Computed values

lithium gold molybdenum selenide LiAuMoSe4 [I-4] by OFR2 -> ΔE_f -0.36 eV/atom
intermetallic Ca3Cd2 [Immm] by r2SCAN -> ΔE_f -0.28 eV/atom
yttrium copper arsenide YCu5As [P4/mmm] by LDA (remark: doubtful: it includes the strain energy of another functional's geometry) -> ΔE_f 0.20 eV/atom
MgRuNi2C [P4/mmm] by PET-OMat-S (machine-learned potential) -> ΔE_f -0.14 eV/atom
tin lead germanide SnPbGe2 [P3m1] by revTPSS (remark: doubtful: it includes the strain energy of another functional's geometry) -> ΔE_f 0.19 eV/atom
SbAlPAs [Cc] by LDA -> ΔE_f -0.09 eV/atom
barium strontium silver phosphide BaSrAg2P2 [P-3m1] by PBEsol+SOC -> ΔE_f -0.79 eV/atom
intermetallic LaZn2GaAl [Imm2] by PBEsol -> ΔE_f -0.49 eV/atom